Computed values

| crystal | case | functional | remark | log10 of the uptake rate on Mo(110) over that on SiO2 (250 °C) | log10 of the uptake rate on Mo(110) over that on SiO2 (400 °C) |
|---|---|---|---|---|---|
| bare Mo(110) versus amorphous SiO2 with 4.1 OH per nm² | initial uptake of MoOCl4 after the inhibitor aniline (100 Pa; a full layer wherever it stays), precursor at 10 Pa | transition-state theory on r2SCAN+rVV10 (no better than guessing on published processes) | this method missed its lab check on sticking probabilities; first steps on ideal surfaces, not a film's selectivity; one patch of a glass that a learned potential made; the slab has a lower form; this approach missed its lab check on selectivity; uptake on Mo(110) may be too high | 1.2 | 1.8 |